PBE0 run on zircon (ZrSiO4), vacancy–vacancy complex (VO–VO) finished: binding energy for V_O^{2+} + V_O^{2+} → (V_O-V_O)^{4+} (positive if bound) = 0.99 eV, binding energy for V_O^{0} + V_O^{+} → (V_O-V_O)^{+} (positive if bound) = 1.26 eV, binding energy for V_O^{0} + V_O^{0} → (V_O-V_O)^{0} (positive if bound) = 0.34 eV, binding energy for V_O^{-} + V_O^{-} → (V_O-V_O)^{2-} (positive if bound) = 0.40 eV, binding energy for V_O^{2-} + V_O^{-} → (V_O-V_O)^{3-} (positive if bound) = 0.18 eV